Calculated properties

According to PBEsol on HSE06 geometries, the point defect Au(Si) in 4H-SiC (4H polytype, charge 0, spin 3/2, on the hexagonal site of Si, about C3v symmetry, nucleus: Au with 4 C at 2.12 to 2.13 Å, part of the defect and with the most spin) (remark: transition-metal guests' couplings missed their lab check; the orbital term is left out, and may be large) has an A_iso(¹⁹⁷Au) of -33.1 MHz and a b(¹⁹⁷Au) (A∥ = A_iso + 2b) of -0.15 MHz.